Calculated properties

Task: estimate the r²SCAN result for NaAuBr2 in R-3m (at 1 GPa) (remark: doubtful).
Answer: harmonic mean of the directional hole effective masses 1.036 m₀

Q: What does PBEsol+D3(BJ) give for Al₅InN₆ in Cm, monoclinic (uniaxial strain ∥ [100]: -1.5%)?
A: The harmonic mean of the directional hole effective masses is 0.884 m₀.

Q: What does AM05 give for AlBN₂ in P3m1, trigonal?
A: The harmonic mean of the directional hole effective masses is 0.833 m₀.

Q: What does PBE+SOC give for ZrO2 in P42/nmc (remark: doubtful)?
A: The harmonic mean of the directional hole effective masses is 1.549 m₀.

Task: estimate the DFT-LDA result for a freestanding sheet of Mo₂SSe₃ (biaxial in-plane strain ε = -0.8%).
Answer: harmonic mean of the directional hole effective masses 0.702 m₀, E(ε) − E(0) 1.857 meV atom⁻¹ and avg. in-plane σ2D (tension > 0) -1.268 N/m

Q: What does PBE+D3 give for AlB₅N₄P₂ in Cm, monoclinic (remark: doubtful)?
A: The harmonic mean of the directional hole effective masses is 0.442 m₀.

Q: What does optB88-vdW give for CdO₂Sn in P4/nmm, tetragonal?
A: The harmonic mean of the directional hole effective masses is 0.870 m₀.

Q: What does GGA-PBEsol give for LaYAl2O6 in P4/mmm (remark: doubtful)?
A: The harmonic mean of the directional hole effective masses is 0.836 m₀.